When an O atom (bonded to 2 In, 1 Ga and 1 Zn; 2.73 Å from the defect) at an O vacancy (charge 0; the missing O was bonded to 1 In and 2 Ga; nearest metals Ga at 1.5 Å, Ga at 1.6 Å, In at 2.3 Å, Zn at 2.9 Å and Zn at 2.9 Å) in amorphous indium gallium zinc oxide with an atomic ratio of In:Ga:Zn = 1:2:1 is calculated with LAK on r²SCAN geometries (remark: such values missed their lab check; a learned potential made the glass), the C_Q(¹⁷O) is 2.40 MHz. When an O atom (bonded to 3 Ga; 3.63 Å from the defect) at interstitial H (charge -1; as a hydroxyl; nearest metals Ga at 2.4 Å, Zn at 2.5 Å, In at 2.6 Å, Zn at 2.8 Å and Zn at 2.8 Å) in amorphous indium gallium zinc oxide with an atomic ratio of In:Ga:Zn = 1:3:2 is calculated with LAK on r²SCAN geometries (remark: such values missed their lab check; a learned potential made the glass; metals trap two of the electrons, and in HSE06 such forms are almost never as stable as charge +1), the C_Q(¹⁷O) is 4.24 MHz. We ran LAK on r²SCAN geometries on an O atom (bonded to 3 In and 1 Ga at 1.91 to 2.23 Å) in amorphous indium gallium zinc oxide with an atomic ratio of In:Ga:Zn = 3:2:1 (defect-free, quenched sample 4) (remark: such values missed their lab check; a learned potential made the glass; the sign means little, as η is near 1) and found that its C_Q(¹⁷O) is 1.82 MHz. We ran LAK on r²SCAN geometries on an O atom (bonded to 1 In and 2 Ga; 2.99 Å from the defect) at an O vacancy holding one H (charge +1; as H on metal; the missing O was bonded to 1 In and 2 Ga; nearest metals Ga at 1.8 Å, In at 2.3 Å, Ga at 3.0 Å, Ga at 3.6 Å and Ga at 3.7 Å) in amorphous indium gallium oxide with an atomic In:Ga ratio of 1:5 (remark: such values missed their lab check; a learned potential made the glass; includes a lasting rearrangement of the glass) and found that its C_Q(¹⁷O) is 4.72 MHz. When an O atom (bonded to 2 In and 2 Zn; 3.62 Å from the defect) at an O vacancy holding one H (charge -1; as H on metal; the missing O was bonded to 3 In and 2 Zn; nearest metals In at 1.8 Å, Zn at 2.1 Å, In at 2.3 Å, In at 2.8 Å and Zn at 2.9 Å) in amorphous indium zinc oxide with an atomic In:Zn ratio of 1:2 is calculated with DFT (r2SCAN) (remark: such values missed their lab check; a learned potential made the glass; it may ionize in a larger cell; metals trap two of the electrons, and in HSE06 such forms are almost never as stable as charge +1), the C_Q(¹⁷O) is 1.36 MHz and the quadrupolar asymmetry is 0.20. When an O atom (bonded to 3 In and 1 Zn; 3.02 Å from the defect) at an O vacancy with one H 3.7 Å away (charge -1; as H on metal; the missing O was bonded to 1 In and 2 Zn; the metals nearest to the vacant site are Zn at 1.7 Å, In at 1.8 Å, Zn at 1.8 Å, Zn at 3.0 Å and In at 3.4 Å) in amorphous indium zinc oxide with an atomic In:Zn ratio of 2:1 is calculated with HSE06 on r²SCAN geometries (remark: such values missed their lab check; a learned potential made the glass; it may ionize in a larger cell; metals trap two of the electrons, and in HSE06 such forms are almost never as stable as charge +1), the C_Q(¹⁷O) is 2.70 MHz. We ran LAK on r²SCAN geometries on an O atom (bonded to 3 Ga; 3.63 Å from the defect) at interstitial H (charge +1; as a hydroxyl; nearest metals Ga at 2.4 Å, Ga at 2.6 Å, Zn at 2.6 Å, Ga at 2.6 Å and Zn at 3.2 Å) in amorphous gallium zinc oxide with an atomic Ga:Zn ratio of 2:1 (remark: such values missed their lab check; a learned potential made the glass; the sign means little, as η is near 1) and found that its C_Q(¹⁷O) is -4.32 MHz. When an O atom (bonded to 1 In and 2 Ga; to 2 In and 2 Ga without the defect; 3.09 Å from the defect) at an O vacancy (charge 0; the missing O was bonded to 3 In; nearest metals In at 1.4 Å, In at 2.1 Å, In at 2.2 Å, Ga at 3.1 Å and Zn at 3.3 Å) in amorphous indium gallium zinc oxide with an atomic ratio of In:Ga:Zn = 2:3:1 is calculated with LAK on r²SCAN geometries (remark: such values missed their lab check; a learned potential made the glass), the C_Q(¹⁷O) is 4.49 MHz. When an O atom (bonded to 1 In and 2 Ga; 3.13 Å from the defect) at interstitial H (charge -1; as a hydroxyl; nearest metals Ga at 2.4 Å, In at 2.7 Å, Ga at 2.8 Å, Ga at 3.1 Å and Ga at 3.2 Å) in amorphous indium gallium oxide with an atomic In:Ga ratio of 1:2 is calculated with DFT (r2SCAN) (remark: such values missed their lab check; a learned potential made the glass; metals trap two of the electrons, and in HSE06 such forms are almost never as stable as charge +1; includes a lasting rearrangement of the glass), the C_Q(¹⁷O) is 5.25 MHz and the quadrupolar asymmetry is 0.28. We ran HSE06 on r²SCAN geometries on an O atom (bonded to 3 In; to 4 In without the defect; 2.83 Å from the defect) at an O vacancy with one H 2.8 Å away (charge -1; as H on metal; the missing O was bonded to 2 In and 1 Zn; the metals nearest to the vacant site are In at 1.8 Å, Zn at 1.9 Å, In at 2.5 Å, Zn at 2.7 Å and In at 3.6 Å) in amorphous In-Zn oxide (In:Zn = 5:1) (remark: such values missed their lab check; a learned potential made the glass; it may ionize in a larger cell; metals trap two of the electrons, and in HSE06 such forms are almost never as stable as charge +1) and found that its C_Q(¹⁷O) is 3.64 MHz. When an O atom (bonded to 3 Ga at 1.84 to 2.02 Å) in Ga<sub>2</sub>O<sub>3</sub> with an amorphous structure (defect-free, quenched sample 5) is calculated with LAK on r²SCAN geometries (remark: such values missed their lab check; a learned potential made the glass), the C_Q(¹⁷O) is 5.48 MHz. When an O atom (bonded to 2 In and 2 Zn; 2.47 Å from the defect) at an O vacancy holding two H (charge 0; as two H on metals; the missing O was bonded to 2 In and 2 Zn; nearest metals Zn at 1.9 Å, In at 2.2 Å, In at 2.5 Å, Zn at 2.7 Å and Zn at 3.6 Å) in amorphous indium zinc oxide with an atomic In:Zn ratio of 1:5 is calculated with LAK on r²SCAN geometries (remark: such values missed their lab check; a learned potential made the glass), the C_Q(¹⁷O) is 2.52 MHz. When an O atom (bonded to 2 In and 2 Zn at 1.97 to 2.26 Å) in amorphous indium gallium zinc oxide with an atomic ratio of In:Ga:Zn = 2:1:3 (defect-free, quenched sample 5) is calculated with LAK on r²SCAN geometries (remark: such values missed their lab check; a learned potential made the glass), the C_Q(¹⁷O) is 1.94 MHz. When an O atom (bonded to 2 Ga and 1 Zn; to 2 Ga and 2 Zn without the defect; 3.10 Å from the defect) at an O vacancy (charge +2; the missing O was bonded to 2 Ga and 1 Zn; nearest metals Ga at 2.0 Å, Ga at 2.1 Å, Zn at 2.5 Å, Ga at 3.6 Å and Zn at 3.7 Å) in amorphous gallium zinc oxide with an atomic Ga:Zn ratio of 5:1 is calculated with DFT (r2SCAN) (remark: such values missed their lab check; a learned potential made the glass), the C_Q(¹⁷O) is 4.44 MHz and the quadrupolar asymmetry is 0.85. We ran LAK on r²SCAN geometries on an O atom (bonded to 1 Ga and 2 Zn; 3.21 Å from the defect) at an O vacancy holding one H (charge -1; as H on metal; the missing O was bonded to 1 Ga and 3 Zn; nearest metals Ga at 1.8 Å, Zn at 2.6 Å, Zn at 2.6 Å, Zn at 2.7 Å and Ga at 2.8 Å) in amorphous gallium zinc oxide with an atomic Ga:Zn ratio of 1:1 (remark: such values missed their lab check; a learned potential made the glass; metals trap two of the electrons; includes a lasting rearrangement of the glass) and found that its C_Q(¹⁷O) is 5.19 MHz. We ran LAK on r²SCAN geometries on an O atom (of a hydroxyl; neighbours Ga at 1.88 Å (which has 4 O), Zn at 2.00 Å (3 O); H at 0.983 Å; 0.98 Å from the defect) at two interstitial H from a split H2 (charge 0; as one H on metal and a hydroxyl; the metals nearest to either H are Zn at 1.7 Å, Zn at 1.7 Å, Zn at 2.3 Å, Ga at 2.4 Å and Ga at 2.6 Å) in amorphous InGaZnO4 of low density (5.53 g/cm³) (remark: such values missed their lab check; a learned potential made the glass; the sign means little, as η is near 1) and found that its C_Q(¹⁷O) is -4.60 MHz and its quadrupolar asymmetry is 0.83. We ran r²SCAN with semicore states on an O atom (bonded to 2 In and 2 Ga at 1.99 to 2.48 Å) in amorphous indium gallium oxide with an atomic In:Ga ratio of 2:1 (defect-free, quenched sample 8) (remark: such values missed their lab check; a learned potential made the glass) and found that its C_Q(¹⁷O) is 2.37 MHz. When an O atom (bonded to 4 In; 3.09 Å from the defect) at an O vacancy holding two H (charge 0; as two H on metals; the missing O was bonded to 2 In and 2 Zn; nearest metals In at 2.1 Å, Zn at 2.3 Å, In at 2.4 Å, Zn at 2.6 Å and Zn at 3.7 Å) in amorphous indium gallium zinc oxide with an atomic ratio of In:Ga:Zn = 5:1:3 is calculated with HSE06 on r²SCAN geometries (remark: such values missed their lab check; a learned potential made the glass), the C_Q(¹⁷O) is -2.11 MHz. We ran LAK on r²SCAN geometries on an O atom (bonded to 2 In and 1 Zn; 3.24 Å from the defect) at an O vacancy holding one H (charge -1; as H on metal; the missing O was bonded to 4 In; nearest metals In at 2.0 Å, In at 2.0 Å, In at 2.5 Å, In at 2.5 Å and Zn at 3.4 Å) in amorphous indium gallium zinc oxide with an atomic ratio of In:Ga:Zn = 10:1:1 (remark: such values missed their lab check; a learned potential made the glass; it may ionize in a larger cell; metals trap two of the electrons, and in HSE06 such forms are almost never as stable as charge +1) and found that its C_Q(¹⁷O) is 3.66 MHz. We ran r²SCAN with semicore states on an O atom (bonded to 2 In and 2 Zn at 1.98 to 2.39 Å) in amorphous indium zinc oxide with an atomic In:Zn ratio of 1:1 (defect-free, quenched sample 6) (remark: such values missed their lab check; a learned potential made the glass) and found that its C_Q(¹⁷O) is -1.92 MHz. We ran HSE06 on r²SCAN geometries on an O atom (bonded to 4 Zn; 3.66 Å from the defect) at an O vacancy (charge +2; the missing O was bonded to 1 Ga and 2 Zn; nearest metals Zn at 2.0 Å, Zn at 2.7 Å, Ga at 2.7 Å, Zn at 2.8 Å and Zn at 3.0 Å) in amorphous gallium zinc oxide with an atomic Ga:Zn ratio of 1:5 (remark: such values missed their lab check; a learned potential made the glass; includes a lasting rearrangement of the glass) and found that its C_Q(¹⁷O) is -1.53 MHz. We ran HSE06 on r²SCAN geometries on an O atom (bonded to 4 In; 2.28 Å from the defect) at an O vacancy (charge +2; the missing O was bonded to 4 In; nearest metals In at 2.1 Å, In at 2.2 Å, In at 2.4 Å, In at 2.6 Å and In at 3.5 Å) in amorphous indium gallium oxide with an atomic In:Ga ratio of 3:1 (remark: such values missed their lab check; a learned potential made the glass; the structure isn't a minimum in HSE06) and found that its C_Q(¹⁷O) is 3.33 MHz. When an O atom (bonded to 2 Ga and 2 Zn; 3.69 Å from the defect) at an O vacancy holding one H (charge -1; as H on metal; the missing O was bonded to 1 Ga and 2 Zn; nearest metals Zn at 1.4 Å, Ga at 1.6 Å, Zn at 2.3 Å, Zn at 3.2 Å and Zn at 3.3 Å) in amorphous gallium zinc oxide with an atomic Ga:Zn ratio of 1:2 is calculated with DFT (r2SCAN) (remark: such values missed their lab check; a learned potential made the glass; metals trap two of the electrons, and in HSE06 such forms are almost never as stable as charge +1), the C_Q(¹⁷O) is 2.21 MHz and the quadrupolar asymmetry is 0.81. When an O atom (bonded to 1 In and 4 Zn; to 1 In and 3 Zn without the defect; 3.64 Å from the defect) at an O vacancy holding one H (charge -1; as H on metal; the missing O was bonded to 2 In and 2 Zn; nearest metals Zn at 1.9 Å, In at 1.9 Å, Zn at 2.1 Å, In at 2.4 Å and Zn at 2.7 Å) in amorphous indium zinc oxide with an atomic In:Zn ratio of 1:3 is calculated with LAK on r²SCAN geometries (remark: such values missed their lab check; a learned potential made the glass; it may ionize in a larger cell; metals trap two of the electrons, and in HSE06 such forms are almost never as stable as charge +1), the C_Q(¹⁷O) is 2.16 MHz. We ran LAK on r²SCAN geometries on an O atom (bonded to 1 In and 2 Ga; 3.63 Å from the defect) at an O vacancy (charge 0; the missing O was bonded to 1 In and 2 Ga; nearest metals Ga at 1.4 Å, In at 1.9 Å, Ga at 2.2 Å, In at 3.6 Å and Ga at 3.7 Å) in amorphous indium gallium oxide with an atomic In:Ga ratio of 1:1 (remark: such values missed their lab check; a learned potential made the glass) and found that its C_Q(¹⁷O) is 4.22 MHz.